When Ga₃Ir₄Sr₂Zn (#115) is calculated with r2SCAN meta-GGA, the Sr 4d partial density of states at the Fermi level per eV per Sr atom is 0.19, the Ir 5d partial density of states at the Fermi level per eV per Ir atom is 0.36, the Zn 3d partial density of states at the Fermi level per eV per Zn atom is 0.011, the Ga 4s partial density of states at the Fermi level per eV per Ga atom is 0.056 and the Ga 4p partial density of states at the Fermi level per eV per Ga atom is 0.31. When Zr4InC2S (P-6m2) is calculated with r2SCAN meta-GGA, the Zr 4d partial density of states at the Fermi level per eV per Zr atom is 0.34, the In 5s partial density of states at the Fermi level per eV per In atom is 0.028, the In 5p partial density of states at the Fermi level per eV per In atom is 0.12, the C 2p partial density of states at the Fermi level per eV per C atom is 0.023 and the S 3p partial density of states at the Fermi level per eV per S atom is 0.021.